We ran HLE17 on B4BiAsSb2 (Amm2) ((001)-plane biaxial strain: +1.6%) and found that its strong optical absorption onset E_onset at 10 μm⁻¹ is 2.373 eV, its reflectance R at λ = 589 nm is 36.45 %, its real part of the complex refractive index at 589 nm is 4.037, its extinction coefficient k at 589 nm is 0.200, its real part of the complex refractive index at 193 nm is 1.666 and its extinction coefficient k at 193 nm is 3.077.
When PbGe3Te4 (R3m) (under 1 GPa pressure) is calculated with QSGW, the strong optical absorption onset E_onset at 10 μm⁻¹ is 1.266 eV, the reflectance R at λ = 589 nm is 56.87 %, the real part of the complex refractive index at 589 nm is 5.269, the extinction coefficient k at 589 nm is 3.093, the real part of the complex refractive index at 193 nm is 0.955 and the extinction coefficient k at 193 nm is 2.025.
When silver niobate (C2/m) is calculated with HSE06 hybrid DFT, the strong optical absorption onset E_onset at 10 μm⁻¹ is 4.134 eV, the reflectance R at λ = 589 nm is 15.18 %, the real part of the complex refractive index at 589 nm is 2.277, the extinction coefficient k at 589 nm is 0.000, the real part of the complex refractive index at 193 nm is 2.663 and the extinction coefficient k at 193 nm is 1.044.
When PbN3Cl (P2_1/m) is calculated with GW (G₀W₀@r2SCAN), the strong optical absorption onset E_onset at 10 μm⁻¹ is 4.483 eV, the reflectance R at λ = 589 nm is 14.94 %, the real part of the complex refractive index at 589 nm is 2.260, the extinction coefficient k at 589 nm is 0.000, the real part of the complex refractive index at 193 nm is 2.308 and the extinction coefficient k at 193 nm is 1.665.
We ran HSE06 hybrid DFT on Li2YSbS4 (I-4m2) (remark: doubtful: the k-mesh, or the interpolation on it, may be too coarse) and found that its strong optical absorption onset E_onset at 10 μm⁻¹ is 0.215 eV, its reflectance R at λ = 589 nm is 80.35 %, its real part of the complex refractive index at 589 nm is 0.950 and its extinction coefficient k at 589 nm is 3.941.
We ran r2SCANh on Ag3P11 (Cm) ((100)-plane biaxial strain: +1%) and found that its strong optical absorption onset E_onset at 10 μm⁻¹ is 2.411 eV, its reflectance R at λ = 589 nm is 33.78 %, its real part of the complex refractive index at 589 nm is 3.772, its extinction coefficient k at 589 nm is 0.107, its real part of the complex refractive index at 193 nm is 1.941 and its extinction coefficient k at 193 nm is 2.274.
When lead metaborate (Cccm) is calculated with r2SCAN-L, the strong optical absorption onset E_onset at 10 μm⁻¹ is 3.370 eV, the reflectance R at λ = 589 nm is 12.31 %, the real part of the complex refractive index at 589 nm is 2.081, the extinction coefficient k at 589 nm is 0.000, the real part of the complex refractive index at 193 nm is 2.361 and the extinction coefficient k at 193 nm is 1.030.
When HfV2WO10 (P4) (under 10 GPa pressure) is calculated with mTASK, the strong optical absorption onset E_onset at 10 μm⁻¹ is 3.941 eV, the reflectance R at λ = 589 nm is 17.48 %, the real part of the complex refractive index at 589 nm is 2.437, the extinction coefficient k at 589 nm is 0.011, the real part of the complex refractive index at 193 nm is 2.007 and the extinction coefficient k at 193 nm is 1.253.
When BaAs3 (P2_1/c) is calculated with HSE06 hybrid DFT, the strong optical absorption onset E_onset at 10 μm⁻¹ is 1.988 eV, the reflectance R at λ = 589 nm is 39.44 %, the real part of the complex refractive index at 589 nm is 4.232, the extinction coefficient k at 589 nm is 0.760, the real part of the complex refractive index at 193 nm is 1.677 and the extinction coefficient k at 193 nm is 2.425.
We ran r2SCAN+D3(BJ) on silane (I-43m) and found that its strong optical absorption onset E_onset at 10 μm⁻¹ is 7.343 eV, its reflectance R at λ = 589 nm is 5.505 %, its real part of the complex refractive index at 589 nm is 1.613, its extinction coefficient k at 589 nm is 0.000, its real part of the complex refractive index at 193 nm is 2.092 and its extinction coefficient k at 193 nm is 0.000.
We ran rev-vdW-DF2 on SiSSe (P2_1/c) (+2% [001] uniaxial strain, lateral dimensions fixed) and found that its strong optical absorption onset E_onset at 10 μm⁻¹ is 3.164 eV, its reflectance R at λ = 589 nm is 21.57 %, its real part of the complex refractive index at 589 nm is 2.735, its extinction coefficient k at 589 nm is 0.000, its real part of the complex refractive index at 193 nm is 2.435 and its extinction coefficient k at 193 nm is 1.797.
We ran DFT (PBEsol) on cubic perovskite lanthanum gallate and found that its strong optical absorption onset E_onset at 10 μm⁻¹ is 4.195 eV, its reflectance R at λ = 589 nm is 16.69 %, its real part of the complex refractive index at 589 nm is 2.381, its extinction coefficient k at 589 nm is 0.000, its real part of the complex refractive index at 193 nm is 2.950 and its extinction coefficient k at 193 nm is 1.056.
When SrPbGeSe4 (Ama2) (+2.4% shear deformation between [100] and [010]) is calculated with DFT (PBEsol), the strong optical absorption onset E_onset at 10 μm⁻¹ is 1.925 eV, the reflectance R at λ = 589 nm is 38.13 %, the real part of the complex refractive index at 589 nm is 4.096, the extinction coefficient k at 589 nm is 0.716, the real part of the complex refractive index at 193 nm is 1.571 and the extinction coefficient k at 193 nm is 2.093.
We ran DFT (PBEsol) on coesite (silica) ((100)-plane biaxial strain: +2%) and found that its strong optical absorption onset E_onset at 10 μm⁻¹ is 7.340 eV, its reflectance R at λ = 589 nm is 6.030 %, its real part of the complex refractive index at 589 nm is 1.651, its extinction coefficient k at 589 nm is 0.000, its real part of the complex refractive index at 193 nm is 1.902 and its extinction coefficient k at 193 nm is 0.005. When unstrained SiO2 (moganite, C2/c) is measured, the refractive index is 1.52 (at 589 nm, mean index).
When Mg3CrO6 (R3) is calculated with HSE06 hybrid DFT, the strong optical absorption onset E_onset at 10 μm⁻¹ is 2.057 eV, the reflectance R at λ = 589 nm is 37.71 %, the real part of the complex refractive index at 589 nm is 4.039, the extinction coefficient k at 589 nm is 0.738, the real part of the complex refractive index at 193 nm is 1.686 and the extinction coefficient k at 193 nm is 1.662.
We ran HSE12s on BaSeF6 (C2) (at the lattice parameters of BaSF6) and found that its strong optical absorption onset E_onset at 10 μm⁻¹ is 6.422 eV, its reflectance R at λ = 589 nm is 6.066 %, its real part of the complex refractive index at 589 nm is 1.653, its extinction coefficient k at 589 nm is 0.000, its real part of the complex refractive index at 193 nm is 2.501 and its extinction coefficient k at 193 nm is 0.127.
We ran v2-sregTM on Sr2Sc2O5 (P4/mmm) and found that its strong optical absorption onset E_onset at 10 μm⁻¹ is 4.304 eV, its reflectance R at λ = 589 nm is 13.30 %, its real part of the complex refractive index at 589 nm is 2.148, its extinction coefficient k at 589 nm is 0.000, its real part of the complex refractive index at 193 nm is 2.274 and its extinction coefficient k at 193 nm is 1.475.
We ran DSH on SeO2 (Pmc21) and found that its strong optical absorption onset E_onset at 10 μm⁻¹ is 6.862 eV, its reflectance R at λ = 589 nm is 9.925 %, its real part of the complex refractive index at 589 nm is 1.920, its extinction coefficient k at 589 nm is 0.000, its real part of the complex refractive index at 193 nm is 2.513 and its extinction coefficient k at 193 nm is 0.000. Experimentally, SeO2 (P42/mbc) has a refractive index of 1.76 (at 589 nm).
When SrCaAs4O8 (Cm) is calculated with HSE06+D3(BJ), the strong optical absorption onset E_onset at 10 μm⁻¹ is 4.977 eV, the reflectance R at λ = 589 nm is 10.37 %, the real part of the complex refractive index at 589 nm is 1.950, the extinction coefficient k at 589 nm is 0.000, the real part of the complex refractive index at 193 nm is 2.190 and the extinction coefficient k at 193 nm is 0.415.
We ran r2SCAN meta-GGA on Cd5MgSTe5 (Pmm2) and found that its strong optical absorption onset E_onset at 10 μm⁻¹ is 2.654 eV, its reflectance R at λ = 589 nm is 23.10 %, its real part of the complex refractive index at 589 nm is 2.825, its extinction coefficient k at 589 nm is 0.254, its real part of the complex refractive index at 193 nm is 1.841 and its extinction coefficient k at 193 nm is 2.198.
We ran r2SCAN meta-GGA on strontium stannate (P4/mbm) and found that its strong optical absorption onset E_onset at 10 μm⁻¹ is 4.189 eV, its reflectance R at λ = 589 nm is 11.34 %, its real part of the complex refractive index at 589 nm is 2.015, its extinction coefficient k at 589 nm is 0.000, its real part of the complex refractive index at 193 nm is 2.349 and its extinction coefficient k at 193 nm is 0.351.
When Mg2Cd2S3Se (R3m) (at the lattice parameters of Mg2Zn2S3Se) is calculated with DFT (PBEsol), the strong optical absorption onset E_onset at 10 μm⁻¹ is 3.611 eV, the reflectance R at λ = 589 nm is 20.48 %, the real part of the complex refractive index at 589 nm is 2.645, the extinction coefficient k at 589 nm is 0.138, the real part of the complex refractive index at 193 nm is 2.576 and the extinction coefficient k at 193 nm is 1.785.
When K3SF (Pm-3m) is calculated with TM, the strong optical absorption onset E_onset at 10 μm⁻¹ is 3.658 eV, the reflectance R at λ = 589 nm is 10.91 %, the real part of the complex refractive index at 589 nm is 1.986, the extinction coefficient k at 589 nm is 0.000, the real part of the complex refractive index at 193 nm is 1.210 and the extinction coefficient k at 193 nm is 1.175.
We ran DFT (PBEsol) on ThTlLiSe3 (Cmcm) and found that its strong optical absorption onset E_onset at 10 μm⁻¹ is 2.658 eV, its reflectance R at λ = 589 nm is 29.96 %, its real part of the complex refractive index at 589 nm is 3.418, its extinction coefficient k at 589 nm is 0.005, its real part of the complex refractive index at 193 nm is 1.040 and its extinction coefficient k at 193 nm is 1.750.
We ran DD-RSH-CAM on RbBrI6 (C2/m) (at the lattice parameters of CsBrI6) and found that its strong optical absorption onset E_onset at 10 μm⁻¹ is 2.858 eV, its reflectance R at λ = 589 nm is 20.16 %, its real part of the complex refractive index at 589 nm is 2.629, its real part of the complex refractive index at 193 nm is 1.746 and its extinction coefficient k at 193 nm is 0.068.
We ran B1WC on silicon carbide (P3m1) (uniaxial strain ε = -1% along [1-100]) and found that its strong optical absorption onset E_onset at 10 μm⁻¹ is 5.642 eV, its reflectance R at λ = 589 nm is 19.00 %, its real part of the complex refractive index at 589 nm is 2.546, its extinction coefficient k at 589 nm is 0.000, its real part of the complex refractive index at 193 nm is 3.743 and its extinction coefficient k at 193 nm is 0.633. As measured, unstrained SiC (wurtzite, P63mc) has a refractive index of 2.648 (at 589.5 nm).
When lanthanum yttrium oxide (Pm-3m) is calculated with HSE06 hybrid DFT, the strong optical absorption onset E_onset at 10 μm⁻¹ is 4.900 eV, the reflectance R at λ = 589 nm is 13.07 %, the real part of the complex refractive index at 589 nm is 2.133, the extinction coefficient k at 589 nm is 0.000, the real part of the complex refractive index at 193 nm is 2.417 and the extinction coefficient k at 193 nm is 1.425.
We ran DFT (PBEsol) on BaTiAs2O8 (P-3) and found that its strong optical absorption onset E_onset at 10 μm⁻¹ is 3.365 eV, its reflectance R at λ = 589 nm is 13.71 %, its real part of the complex refractive index at 589 nm is 2.176, its extinction coefficient k at 589 nm is 0.000, its real part of the complex refractive index at 193 nm is 1.813 and its extinction coefficient k at 193 nm is 0.939.
When Ca2OsBiO6 (R-3) (-3% biaxial strain in (0001), no Poisson relaxation) is calculated with HSE06 hybrid DFT, the strong optical absorption onset E_onset at 10 μm⁻¹ is 2.397 eV, the reflectance R at λ = 589 nm is 21.23 %, the real part of the complex refractive index at 589 nm is 2.661, the extinction coefficient k at 589 nm is 0.330, the real part of the complex refractive index at 193 nm is 2.046 and the extinction coefficient k at 193 nm is 0.671.
We ran B3PW91 on calcium hydride (P4_2/mnm) and found that its strong optical absorption onset E_onset at 10 μm⁻¹ is 5.425 eV, its reflectance R at λ = 589 nm is 7.179 %, its real part of the complex refractive index at 589 nm is 1.732, its extinction coefficient k at 589 nm is 0.000, its real part of the complex refractive index at 193 nm is 1.761 and its extinction coefficient k at 193 nm is 1.174.
We ran HSE06 hybrid DFT on CuGa4AlTe8 (P-42m) (uniaxial strain ε = -1.5% along [001]) and found that its strong optical absorption onset E_onset at 10 μm⁻¹ is 2.377 eV, its reflectance R at λ = 589 nm is 28.28 %, its real part of the complex refractive index at 589 nm is 3.236, its extinction coefficient k at 589 nm is 0.325, its real part of the complex refractive index at 193 nm is 1.856 and its extinction coefficient k at 193 nm is 2.423.
When BaHfAs2O8 (P-3m1) is calculated with r2SCAN meta-GGA, the strong optical absorption onset E_onset at 10 μm⁻¹ is 5.795 eV, the reflectance R at λ = 589 nm is 8.058 %, the real part of the complex refractive index at 589 nm is 1.793, the extinction coefficient k at 589 nm is 0.000, the real part of the complex refractive index at 193 nm is 2.362 and the extinction coefficient k at 193 nm is 0.525.